First-principles data

acid hydrolysis of the In–N bond in the InN cluster model In(OH)₂(H₂O)-NH₂ by aqueous H₃O⁺, hydrolysis reaction, 3 additional explicit waters, etchant concentration 1 mol/L by ωB97M-V/SMD//B3LYP-D4 (remark: this method missed its lab check; the change with temperature is unreliable; the metal has fewer neighbors than in many solids, so may react far more easily than its film; the metal may hold too few waters; ωB97M-V's barriers on metals are below measured ones) → Gibbs free energy barrier at 80 °C (largest rise from the reactants or any preceding minimum) 55.6 kJ mol⁻¹, log10 of the reaction rate per bond in 1/s from the Eyring equation at 80 °C with 1 M etchant 4.6, Gibbs free energy barrier at 160 °C (largest rise from the reactants or any preceding minimum) 56.1 kJ mol⁻¹, log10 of the reaction rate per bond in 1/s from the Eyring equation at 160 °C with 1 M etchant 6.2
corundum (Al₂O₃), Mo dopant on an Al site, total magnetic moment 2 μB for q = -1 and 1 μB for q = -2 by DFT-r2SCAN (remark: such energies were too low in their lab check) → vertical optical transition energy for electron ionization at q = -2 1.30 eV, vertical emission energy for radiative hole capture at charge state -2 5.85 eV
Al substituted for Ni at the Ta-terminated WC-type TaN(0001) // Pnma NiSi(010) coincidence interface, substituting on the most compressed Ni site, one solute atom per 1.42 nm², matched at 5:19 surface cells, rotated by 7.4°, TaN strained by 3.5% and -3% by DFT-r2SCAN (remark: not checked against measurements; an idealized interface, with no sites tried inside the TaN) → energy change on moving the solute from a substitutional site in bulk NiSi to the segregation site -0.70 eV
In₂O₃ in the amorphous state, In atom (bonded to 6 O; 3.70 Å from the defect) at an O vacancy holding two H (charge +2; as one H on metal and a hydroxyl; the missing O was bonded to 3 In; nearest metals In at 2.2 Å, In at 2.3 Å, In at 2.4 Å, In at 3.2 Å and In at 3.2 Å) by HSE06 on r2SCAN geometries (remark: such values missed their lab check, which had only other elements; a learned potential made the glass) → quadrupole coupling constant C_Q of ¹¹⁵In -119 MHz
near-interface Si_Al in an a-Al₂O₃/a-InGa₃Zn₂O₈ stack, layer: amorphous Al₂O₃, distance from interface 2: 1.9 Å, bonded atoms: 4 O by HISS (remark: one site in one model; shallow levels aren't counted) → stable charge state across the a-InGa₃Zn₂O₈ band gap 1 e
rhombohedral Bi₂Se₃, Ca dopant on a Bi site by DFT-HSE06 (remark: this method missed its lab check) → max. stable charge state q 0.00 e, lowest stable net charge -1 e
non-crystalline In–Ga–Zn oxide with [In]:[Ga]:[Zn] = 1:2:1, O atom (bonded to 2 Ga and 2 Zn; 3.98 Å from the defect) at an O vacancy holding one H (charge -1; as H on metal; the missing O was bonded to 1 In, 1 Ga and 1 Zn; nearest metals Ga at 1.8 Å, Zn at 2.1 Å, In at 2.6 Å, Zn at 3.0 Å and Ga at 3.2 Å) by DFT-r2SCAN (remark: such values missed their lab check; a learned potential made the glass; it may ionize in a larger cell; metals trap two of the electrons, and in HSE06 such forms are almost never as stable as charge +1) → ¹⁷O quadrupolar coupling constant C_Q -1.77 MHz, asymmetry η_Q of the quadrupole coupling tensor 0.47
shorted Al₀.₇₅Y₀.₂₅N thin-film capacitor (wurtzite structure, (0001) orientation) with ZrB₂(0001) electrodes terminated by boron, 8 cation layers, ordered alloy with the minority cation in zigzag chains, AlB₂-structure ZrB₂ electrodes strained to the film's in-plane lattice, abrupt interfaces, single domain, layer 1 at the interface the polarization points away from by r2SCAN+rVV10 (remark: not checked against measurements; the electrode is strained by up to 5.6%) → layer-resolved density of states at E_F for cation layer 7 0.0030 per eV per cation, layer-resolved density of states at E_F for cation layer 8 0.024 per eV per cation
monoclinic HfO2 (P21/c), Ba on Hf's site, charge -1, spin 1/2, about C1 symmetry by DD-PBE0 on HSE06 geometries (remark: this charge is never the stable one) → total spin population on the Ba atoms 0.02 electrons, total spin population on the Hf atoms -0.03 electrons, total spin population on the O atoms 1.00 electrons
diffusion of the pair of substitutional Ag and a vacancy on Al sites in bulk Al3Sc by RPBE (remark: the same calculation in r2SCAN missed its lab check) → migration barrier E_m 0.96 eV
3C-SiC (F-43m, No. 216), Zn dopant on a Si site, total magnetic moment 1 μB for q = -1 and 0 μB for q = -2 by DFT-HSE06 → mass-weighted displacement ΔQ between charge states -1 and -2 1.02 amu^½ Å, largest atom displacement on changing charge state, -1/-2 0.09 Å
reaction RhCl* → Rh* + Cl* on Si-terminated MnP-type RhSi(011) (axes b < a < c) precovered with 7.6 Cl per nm², surface cell area 1.58 nm² by harmonic transition-state theory on optB88-vdW//rev-vdW-DF2 (remark: the same calculation in rev-vdW-DF2 missed its lab check on clean surfaces' barriers; the surface itself rearranges; the layer rearranges into a higher form than its reference, and a lower one may exist; the barrier may be too high, as the path starts above the reactants' lowest state; no saddle, and the path may rise further; may be too fast, as any rise to the separated fragments isn't counted) → log10(k_f/s⁻¹) at 200 °C -14.7, log10(k_f/s⁻¹) at 300 °C -9.9, log10(k_f/s⁻¹) at 400 °C -6.6